r2SCAN with spin–orbit coupling predicts that HgPdP2O7 (space group #15) (remark: The undoped crystal's own electrons and holes change the coefficient by 10 μV/K or more up to 10¹⁸ per cm³ at 900 K, and the second set's often at heavier doping and lower temperature too. Those values hang on the gap, and on giving electrons and holes the same relaxation time. r2SCAN usually makes a gap too narrow. HSE06 gives these bands a gap of 3.38 eV; The holes are so heavy that they may hop rather than move in bands, which the calculation assumes) has a S (undoped, 900 K) of -639 μV/K.

HSE06 with spin–orbit coupling predicts that Sr2C3 (space group #43) has a S (undoped, 900 K) of -45 μV/K.

r2SCAN with spin–orbit coupling predicts that SrAg2SiSe4 (space group #23) (remark: The undoped crystal's own electrons and holes change the coefficient by 10 μV/K or more up to 10¹⁸ per cm³ at 900 K, and the second set's often at heavier doping and lower temperature too. Those values hang on the gap, and on giving electrons and holes the same relaxation time. r2SCAN usually makes a gap too narrow. HSE06 gives these bands a gap of 0.97 eV) has an intrinsic a-axis thermopower at room temperature of -256 μV/K, an intrinsic a-axis thermopower at 600 K of -143 μV/K, an intrinsic a-axis thermopower at 900 K of -101 μV/K, a Seebeck coefficient Sb of the undoped material at room temperature of -103 μV/K, a Seebeck coefficient Sb of the undoped material at 600 K of -37 μV/K and a Seebeck coefficient Sb of the undoped material at 900 K of -8 μV/K.

r2SCAN with spin–orbit coupling gives MgHgCd2Se4 (space group #121) (remark: The undoped crystal's own electrons and holes change the coefficient by 10 μV/K or more up to 10¹⁸ per cm³ at 900 K, and the second set's often at heavier doping and lower temperature too. Those values hang on the gap, and on giving electrons and holes the same relaxation time. r2SCAN usually makes a gap too narrow. HSE06 gives these bands a gap of 1.50 eV) a S (undoped, 600 K) of -670 μV/K and a S (undoped, 900 K) of -438 μV/K.

HSE06 with spin–orbit coupling gives Sr2Ca2Bi2O (space group #139) an intrinsic a-axis thermopower at 600 K of -43 μV/K, an intrinsic a-axis thermopower at 900 K of -31 μV/K, a Seebeck coefficient Sc of the undoped material at 600 K of -42 μV/K and a Seebeck coefficient Sc of the undoped material at 900 K of 49 μV/K.

r2SCAN with spin–orbit coupling gives Ag3CuIn4Te8 (space group #81) (remark: The undoped crystal's own electrons and holes change the coefficient by 10 μV/K or more up to 10¹⁸ per cm³ at 600 K and up to 10¹⁹ at 900 K, and the second set's often at heavier doping and lower temperature too. Those values, of which some even have their sign reversed, hang on the gap, and on giving electrons and holes the same relaxation time. r2SCAN usually makes a gap too narrow. HSE06 gives these bands a gap of 0.77 eV) an intrinsic a-axis thermopower at room temperature of -456 μV/K, an intrinsic a-axis thermopower at 600 K of -222 μV/K, an intrinsic a-axis thermopower at 900 K of -151 μV/K, a Seebeck coefficient Sc of the undoped material at room temperature of -450 μV/K, a Seebeck coefficient Sc of the undoped material at 600 K of -221 μV/K and a Seebeck coefficient Sc of the undoped material at 900 K of -153 μV/K.

r2SCAN with spin–orbit coupling gives CsCl-type CsAu a S (undoped, 900 K) of -79 μV/K.

HSE06 with spin–orbit coupling predicts that CuScTe2 (space group #12) has an intrinsic S at room temperature along the principal axis with the smallest σ of 296 μV/K, an intrinsic S at T = 600 K along the principal axis with the smallest σ of 135 μV/K and an intrinsic S at T = 900 K along the principal axis with the smallest σ of 317 μV/K.